Computed values

Compound & Space group & Method & Shear modulus μ [GPa] & Elastic modulus [GPa] & lab value \\
\hline
ScIn7N8 & Cm & r2SCAN & 54 & 144 & - \\
Sr4SnO6 & Cmce & r2SCAN & 57 & 146 & - \\
FeSi2 & No. 64 & r2SCAN & 147 & 354 & Young's modulus = 205 GPa \\
ordered GaSe0.75S0.25 & No. 186 & r2SCAN+rVV10 & 20 & 51 & - \\